First-principles data

* type-II clathrate germanium, V<sub>Ge</sub>, Wyckoff position 8a (0.12, 0.12, 0.12): r2SCAN with HSE06 band edges (remark: In silicon so small a cell misses the pairing of the vacancy's bonds, so +1 comes out stable, which it isn't, and in r2SCAN the levels were 0.4 eV off) zero phonon line (electron capture at charge +1) 0.92 eV, relaxation energy (electron capture at charge +1) 0.29 eV, mean phonon energy (electron capture at charge +1) 11 meV, lower bound on the Huang Rhys factor (electron capture at charge +1) 25.7, classical barrier to nonradiative capture (electron capture at charge +1) 0.34 eV, emission peak if radiative (electron capture at charge +1) 0.63 eV